HSE06 hybrid DFT run on Hf5Ga (space group Cmmm), (0 1 0)-oriented surface, thickness t = 19.6 Å finished: mean density of states in a window of roughly ±0.2 eV centred on EF = 1.016 states/eV per atom
r2SCAN meta-GGA run on IrF4 (space group Fdd2), (0 1 0)-oriented surface, thickness t = 11.9 Å finished: surface energy σ = 0.7 J m-2
r2SCAN meta-GGA run on InGa2N2As (space group Imm2) finished: mean density of states in a window of roughly ±0.4 eV centred on EF = 0.097 states/eV per atom
TASK run on Al2BP3, (100) film, about 7 Å thick (on the ordered crystal's own axes), with As for the outermost P finished: ionisation energy = 5.5 eV